Calculated properties

We ran r2SCAN + spin-orbit coupling on monoclinic K₆H₅Cl (No. 12) and found that its valence spin splitting is 0.00 meV, its valence spin splitting coefficient α is 0.00 eV Å, its conduction spin splitting is 0.00 meV and its conduction spin splitting coefficient α is 0.00 eV Å.
We ran r2SCAN+rVV10 on monoclinic C₁₃H₁₃NOS (No. 7) and found that its electron effective mass is 1.90 electron masses.
When monoclinic Ru₂MgTlO₈ (No. 12) is calculated with r2SCAN, the magnetic moment is 0.25 μB per atom.
We ran r2SCAN on Ca7Al3N2 (Cmmm) and found that its reflectance (450 nm) is 40 %, its reflectance (550 nm) is 37 %, its reflectance (633 nm) is 33 % and its reflectance (650 nm) is 34 %.
When orthorhombic Pd₅Ba₂Sb₄ (No. 69) is calculated with r2SCAN+rVV10, the electrons per atom (filled shells, Sb 5p) is 3.7 and the band centre from the Fermi level (filled shells, Sb 5p) is -3.37 eV.
We ran r2SCAN shifted to the HSE06 gap on Ag2TiF7 (C2/c) and found that its refractive index at 589 nm (at 4° from a) is 0.50, its refractive index at 589 nm (nearly perpendicular to the ab plane) is 1.75 and its refractive index at 589 nm (along b) is 1.76.
When MgRu2Zn (P4mm) is calculated with r2SCAN, the mean interband ε2 from 800 to 2500 nm is 24.
We ran r2SCAN on hexagonal In₆Pt₅Y₇Ge₃ (No. 174) and found that its volume is 22.1 Å³ per atom.